First-principles data

## PbCdSeS (R3m, No. 160)
PET-OMAD-S (machine-learned potential) results
energy of formation: -0.52 eV/atom

## Mn2Al2SiGe (P4mm), 1 + 1 superlattice
DFT-PBEsol results
density of states within about 0.4 eV of the Fermi level: 0.541 states/eV per atom
spin polarisation near the Fermi level: -43.74 %
largest spin moment on one atom: 1.684 μB